[r2SCAN+rVV10] Wulff shape of non-polar orthorhombic (Pbcn) ZrO2, bare, built from the faces (001), (010), (011), (100), (101), (110), (111) (remark: not checked against measurements; the Pbcn crystal isn't quite a minimum; rests on films that keep their phase only while their symmetry is held): (110) facet area fraction = 13 %, (111) facet area fraction = 74 %, (010) facet area fraction = 0.0 %, (100) facet area fraction = 1 %, (001) facet area fraction = 5 %, (011) facet area fraction = 0.0 %